Computed values

Calculations on Mg3Al14O24 in Cm with HSE06 yield a net spin moment of 0.00 μ_B/atom.
Calculations on a dilute Cd solute in W5CdB18 in P3m1 with r2SCAN (remark: with the Cd on B) yield a dopant heat of solution ΔH_sol of 4.93 eV, an E_sol(dopant) at the solubility limit of 4.93 eV, a volume change per dopant atom of 7.4 Å3 and an E_b (solute–vacancy) of 1.94 eV.
With G₀W₀@r2SCAN, we obtain for RaCa3Ti4O12 in I4mm a theoretical fundamental band gap from G₀W₀ of 4.20 eV.
With r2SCAN+rVV10, we obtain for zinc tungsten oxide (Zn₃WO₆) in R3, rhombohedral a G-modulus of 53 GPa and a Young modulus of 143 GPa.
Calculations on BaO₈P₂Sn in C2/m, monoclinic with r2SCAN yield a degree of elongation of the equilibrium particle shape of 1.13, a particle flatness (Wulff model) of 1.3, a percentage area of the main crystallographic form in the equilibrium habit of 51 %, a mean surface energy of the equilibrium morphology of 0.79 J/m², a formation energy of a 5 nm nanoparticle of -2.496 eV per atom and a Wulff shape sphericity Ψ of 0.872.
Calculations on praseodymium cadmium nitride (Pr₃CdN) in Pm3̄m, cubic with r2SCAN yield an atomic volume of 26.2 Å^3/atom.
With r2SCAN+rVV10, we obtain for potassium sulfide (K₂S₃) in Cmc2₁, orthorhombic a net spin moment of 0.00 μ_B/atom.
Calculations on N₃Sc₄Si(101̄0) in P6₃/mmc, hexagonal with RPBE yield an adsorption energy of intact N₂ (RPBE) of -0.32 eV.
Calculations on δ-Ni₂Si(100) with r2SCAN (remark: on (100), C next to Ni, O to Ni and Si) yield a r²SCAN barrier height E_b for dissociative chemisorption of gaseous CO₂ of 0.234 eV, an activation barrier E_a for CO₂(ads) dissociation calculated with the r2SCAN functional of 0.68 eV, a r2SCAN transition-state energy for CO₂ dissociation of 0.23 eV and an adsorption energy ΔE_ads of CO₂ dissociated into neighboring fragments, calculated with r2SCAN of -1.46 eV.
Calculations on thortveitite-type Ge₂O₇Sc₂ in C2/m, monoclinic with r2SCAN yield a high-frequency dielectric constant ε_∞ of 3.58, a frequency of the softest optical mode at the Brillouin-zone center of 32 1/cm and a highest zone-centre phonon wavenumber with the longitudinal-optical (LO) correction of 1077 1/cm.
Calculations on dilute-limit Os incorporation in zirconium gallium carbide (Zr₂GaC) in P6₃/mmc, hexagonal with r2SCAN yield a solution energy of Os on the Ga site of 1.10 eV, a solution energy of Os on the Ga site at saturation of 1.75 eV and a volume change per Os atom substituting for Ga of -3.9 Å3.
Calculations on vanadium substituting for indium in ordered In₀.₅Al₀.₅P in P4̄m2, tetragonal with the study of a defect (r2SCAN, against HSE06's band edges) yield a defect formation energy at mid-gap under the most favorable growth conditions of 1.48 eV.
Calculations on the (0001) surface plane of indium molybdenum oxide (In₆MoO₁₂) in R3̄, rhombohedral with r2SCAN yield an ionization energy of 7.13 eV.
With r2SCAN, we obtain for intermetallic Ti₃MoGa₂(101̄2) in P3̄m1, trigonal a γ_surf of 2.42 J/m².
With r2SCAN+U, at the ground state's structure, we obtain for ClLuO₃Se in Pnma, orthorhombic a predicted Ce³⁺ 5d level position below the host CBM of 0.38 eV.
Calculations on MgZn15Be16Te32 in I-4m2 with HSEsol yield a theoretical band gap including spin-orbit coupling of 2.14 eV, a calculated density of 5.44 g/cm3 and a signed distance to the hull of all other phases (positive above) of 26 meV/atom.